Calculated properties

[PBEsol] RuCoNiAl3 (space group P3m1): average DOS within approximately ±0.4 eV of the Fermi level = 0.435 states/eV per atom
[HSEsol] Cu2Co (space group P2/m, No. 10), (001) surface, film thickness 12.3 Å (remark: doubtful: it includes the strain energy of another functional's geometry): surface formation energy = 1.94 J/m2
[HSE03] HfTa5C6 (space group P-3m1): average DOS within approximately ±0.4 eV of the Fermi level = 0.263 states/eV per atom
[r2SCAN] HfGa2CdO6 (space group P-3m1, No. 164): mean atomic volume = 11.7 A^3/atom
[PBEsol] Nb2ScB6 (space group P6/mmm, No. 191), (10-10) surface, film thickness 9.3 Å: E_vac − E_F = 4.90 eV
[PBEsol] Cu5Ag4 (space group P3m1, No. 156): heat of formation = 0.11 eV atom⁻¹
[HISS] Sr3MgIn (space group Cmcm), (001) surface, 5.8 Å film: E_vac − E_F = 2.68 eV
[r2SCAN+D3(BJ)] Ti6SiC2F6 (space group P-31m, No. 162): heat of formation = -2.15 eV atom⁻¹
[r2SCAN] Fr3As (space group P6_3/mmc, No. 194), point defect Va_{As}^0, simulation box of 24 atoms: average outward relaxation of the first-neighbor shell around the defect = 0.123 Å, displacement d_max of the most displaced host atom = 0.214 Å
[PBEsol] PdRh2 (space group I4/mmm, No. 139): elastic stiffness c13 = 201.1 GPa, elastic stiffness c33 = 358.7 GPa, elastic stiffness c44 = 148.8 GPa, Hill-averaged Poisson ratio = 0.300, polycrystalline longitudinal sound velocity = 5.783 km/s, S-wave velocity of the polycrystalline material = 3.091 km/s
[rVV10] ordered Hf0.6Ti0.4S2 (space group C2/m, No. 12), nanosheet, N = 2 layers: ionization energy = 6.30 eV
[optB88-vdW] TiRuRhAl (space group F-43m), Ga substituting for Al, 1 in 8 (remark: doubtful: it includes the strain energy of another functional's geometry): substitution energy = 0.64 eV
[r2SCAN+SOC] MoNb2HfC4 (space group C2/m, No. 12), (010) surface, film thickness 7.9 Å: average DOS within approximately ±0.2 eV of the Fermi level = 0.484 states/eV per atom
[HISS] BaLaZn2Si2 (space group P-3m1), Rb substituting for Ba, 11.1% Rb: average DOS within approximately ±0.4 eV of the Fermi level = 0.359 states/eV per atom
[HISS] AlGaSrSe4 (space group P4/nbm, No. 125), (100) surface, film thickness 15.3 Å: computed E_g = 3.39 eV
[LDA] Ir2CaSiGe (space group P4/nmm, No. 129): average DOS within approximately ±0.2 eV of the Fermi level = 0.483 states/eV per atom
[HSE06] Pt3Ru3MoTa (space group P-6m2, No. 187), point defect Co_{Pt}, 1 in every 9 substituted: substitution energy = 1.32 eV
[r2SCAN] SnAu3La3Mg2 (space group Amm2, No. 38), (010) surface, film thickness 19.6 Å: E_vac − E_F = 3.03 eV
[rVV10] GeBiTe3 (space group P-31m, No. 162), point defect Sb_{Bi}, 1 in every 6 substituted: substitution energy = 0.32 eV
[HSE06] Ru2LaSiAs (space group I4mm, No. 107), (100) surface, film thickness 10.5 Å (remark: doubtful: it includes the strain energy of another functional's geometry): surface formation energy = 1.93 J/m2
[HSE06] MnFeSi2 (space group P4/mmm), neutral Fe-on-Mn antisite, 32-atom cell (remark: doubtful: a missing or small moment may come from starting with too little spin, or none): average DOS within approximately ±0.4 eV of the Fermi level = 0.421 states/eV per atom
[PBEsol] CrTa4C4 (space group I4/m, No. 87): computed E_g = 0.00 eV
[HSEsol] Ni4CaBaGe2 (space group P-6m2, No. 187): average DOS within approximately ±0.4 eV of the Fermi level = 0.436 states/eV per atom
[r2SCAN] InRbPo (space group Cmcm, No. 63), (001) surface, film thickness 13.8 Å: conduction band minimum below the vacuum level = 2.94 eV